First-principles data

1. Ca2Au2Zn in P4/mbm: DFT-PBEsol ΔEf -0.58 eV atom⁻¹
2. BrPZn2 in I-42d: SevenNet-0 (machine-learned potential) ΔEf -0.49 eV atom⁻¹
3. Al3PdSi2Y3 in P-62m: DFT-HSE06 (remark: doubtful: it includes the strain energy of another functional's geometry) ΔEf -0.91 eV atom⁻¹
4. Lu2PdPtSi2 in Pc: BEEF-vdW (remark: doubtful: it includes the strain energy of another functional's geometry) ΔEf -0.91 eV atom⁻¹